Simulation summary

1. metathesis reaction AlH2(C2H5) + BH3 → AlH3 + BH2CH2CH3 in the gas phase: ωB97M-V//ωB97X-D3(BJ) (remark: not checked against measurements) ΔrH(298 K) -21.6 kJ mol⁻¹, reaction Gibbs energy ΔrG at 100 °C and 1 bar -22.7 kJ mol⁻¹, reaction Gibbs energy ΔrG at 200 °C and 1 bar -23.2 kJ mol⁻¹, reaction Gibbs energy ΔrG at 300 °C and 1 bar -23.5 kJ mol⁻¹, reaction Gibbs energy ΔrG at 400 °C and 1 bar -24.0 kJ mol⁻¹
2. amorphous multicomponent oxide with In, Ga and Zn cations in a mole ratio of 1:1:2, O atom (bonded to 1 In, 1 Ga and 1 Zn; to 2 In, 1 Ga and 1 Zn without the defect; 3.69 Å from the defect) at an O vacancy holding two H (charge 0; as two H on metals; the missing O was bonded to 2 In and 2 Zn; nearest metals Zn at 1.8 Å, In at 2.2 Å, In at 2.4 Å, Zn at 2.6 Å and Ga at 3.3 Å): HSE06 on r2SCAN geometries (remark: such values missed their lab check; a learned potential made the glass) oxygen-17 quadrupolar coupling C_Q 3.79 MHz
3. diamond cubic Si (Fd-3m), Cd on Si's site, net spin 1 μB at charge -1 and 0 μB at charge -2: DD-r2SCAN + one-dimensional multiphonon theory with HSE06 coupling (remark: the carrier changes its orbital on the way; such values missed their lab check badly, and real capture can be far faster) σn (direct multiphonon, 300 K, q = -1) 1.8e-18 cm²
4. ordered Hf0.5Zr0.5O2 (#7), fluorine at the oxygen position adjacent to scandium at the hafnium position, polar orthorhombic phase, Hf and Zr in alternate (001) planes, charge +1, spin 1/2, on the O site with 2 Hf and 1 Zr at a mean 2.11 Å, about C1 symmetry, nucleus: O with 1 Hf at 2.02 Å, 1 Zr at 2.13 Å and 1 Sc at 2.14 Å, 2.78 Å from the atom with the most spin: hybrid DFT (HSE06) (remark: a lower, rearranged state exists) ¹⁷O principal hyperfine coupling constant (smallest in magnitude) -0.24 MHz, ¹⁷O HFC principal value Aii (second largest in magnitude) -0.32 MHz, largest-magnitude principal value of the ¹⁷O hyperfine tensor -12.4 MHz, A_iso^core(¹⁷O) 3.17 MHz